Computed values

Crystal	Case	Theory	Remark	Result
CH3CH2OH* → CH3CH2O* + H* step on iridium(111) carrying 2.5 preadsorbed N,N'-dimethylacetamidinate (Me-amd) ligands per nm²	1.61 nm² cell, Me-amd: N,N'-dimethylacetamidinate	rev-vdW-DF2	not checked against measurements	reaction energy (each species adsorbed separately) 0.15 eV
the reaction Rh(C2H4)2* → Rh(C2H4)* + C2H4* on Rh(100)	-	rev-vdW-DF2	this method puts whole depositions too far uphill	reaction energy (each species adsorbed separately) -0.01 eV
SiH3Cl* → SiH3* + Cl* on Ni/Si-terminated NiSi(111) with 1.9 (EtCp) per nm² already adsorbed	1.54 nm² cell	rev-vdW-DF2	not checked against measurements; an adsorbed state may be short-lived	reaction energy (each species adsorbed separately) -1.19 eV
(110) surface of diamond covered with hydrogen except at the reaction site	reaction Br* + H* → HBr(g) (recombinative desorption) at two bonded surface atoms (C-Br and C-H), 1.07 nm² cell	HSE06-D3(BJ)//r2SCAN+rVV10	not checked against measurements; the surface rearranged as it relaxed	reaction energy (to the separated products) 2.65 eV
TeO2 (amorphous)	reaction Te-O + HF → Te-F + H-O of one molecule with one Te-O bond, at one 1.89 Å bond picked for a low transition state, with the attacked Te bonded to 4 O, and the leaving O to 2 Te at an angle of 107° to the bond	r2SCAN+rVV10	this method missed its lab check on reaction energies; a learned potential made the glass	reaction energy (from the free gas and the empty glass, negative if favourable) -0.55 eV
OH/H-terminated AlN(10-10) (one OH per surface Al, one H per surface N)	etch step *Al + *NH + HCl(g) + H2O(g) → *Al-Cl + *NH-H + H2O(g) (HCl splitting its H-Cl bond over Al and NH, with H2O as the proton's relay), 0.93 nm² cell	r2SCAN+rVV10	not checked against measurements; other bonds change too; the surface is metastable, as it has a lower form	reaction energy (from the separated reactants to the separated products, at the best site found) 1.14 eV
otherwise H-terminated Si(001)-(2×1)	reaction C3H7* → H* + C3H6(g) (β-hydride elimination; the group's β H atom goes to the Si atom that bore the alkyl) at the two atoms of one dimer (Si-C3H7 and Si-H), 2.36 nm² cell	HSE06-D3(BJ)//r2SCAN+rVV10	not checked against measurements	reaction energy (to the separated products) 1.69 eV; reaction energy (to the adsorbed products, before desorption) 1.45 eV; desorption energy of the gaseous product 0.23 eV
the reaction SiCl3CH3* → CH3* + SiCl3* on Si/Ti-terminated C54-TiSi2(131) (axes a < b < c)	-	r2SCAN+rVV10//rev-vdW-DF2	not checked against measurements	reaction energy (each species adsorbed separately) -0.90 eV
surface step Al(CH3)3* → Al(CH3)2* + CH3* on aluminum/copper-terminated θ-CuAl2(101)	-	r2SCAN+rVV10//rev-vdW-DF2	this method puts whole depositions too far uphill	reaction energy (each species adsorbed separately) -0.38 eV
amorphous SiOCN with 11% H (modelled as Si40O40N18C10H14)	reaction Si-O + H2S → Si-SH + H-O of one molecule with one Si-O bond, at one 1.68 Å bond picked for a low product, with the attacked Si bonded to 2 O, 1 N and 1 C, and the leaving O to 2 Si at an angle of 153° to the bond	r2SCAN on r2SCAN+rVV10 geometries	the same calculation in r2SCAN+rVV10 missed its lab check on reaction energies; the glass is a bond-switching model	reaction energy (from the free gas and the empty glass, negative if favourable) 0.11 eV
splitting of chemisorbed AlCl3 into adsorbed AlCl2 and a chlorine adatom on Al-terminated Ni2Al3(10-11)	-	optB88-vdW//rev-vdW-DF2	this method puts whole depositions too far uphill	reaction energy (each species adsorbed separately) 0.11 eV
H-elimination step cyclo[CH(CH2CH3)CH2CH2CH2CH2]* → cyclo[C(CH2CH3)CH2CH2CH2CH2]* + H* on a RuAl(110) slab with Al/Ru termination	-	r2SCAN+rVV10//rev-vdW-DF2	not checked against measurements; the slab's lower magnetic state isn't used	reaction energy (each species adsorbed separately) 0.07 eV
otherwise H-covered Si(110)	reaction I* + H* → HI(g) (recombinative desorption) at two bonded surface atoms (Si-I and Ge-H), 1.25 nm² cell	HSE06-D3(BJ)//r2SCAN+rVV10	not checked against measurements	reaction energy (to the separated products) 2.85 eV; reaction energy (to the adsorbed products, before desorption) 2.46 eV; desorption energy of the gaseous product 0.40 eV
Zn(Me-amd)(C2H5)(ads) → Zn(Me-amd)(ads) + C2H5(ads) on Ni(111)	Me-amd: N,N'-dimethylacetamidinate	r2SCAN+rVV10//rev-vdW-DF2	this method puts whole depositions too far uphill	reaction energy (each species adsorbed separately) 0.13 eV
reaction MoHCp2* → MoCp2* + H* on Si-terminated Mo5Si3(110)	-	r2SCAN+rVV10//rev-vdW-DF2	this method puts whole depositions too far uphill	reaction energy (each species adsorbed separately) -0.57 eV
reaction Co(CO)(NO)* → Co(NO)* + CO* on Al/Co-terminated CoAl(110) precovered with 11.0 O per nm²	0.91 nm² cell	r2SCAN+rVV10//rev-vdW-DF2	this method puts whole depositions too far uphill; the surface itself rearranges; the energy of spin polarization is rev-vdW-DF2's; the layer rearranges into a higher form than its reference, and a lower one may exist; the slab's lower magnetic state isn't used	reaction energy (each species adsorbed separately) -0.37 eV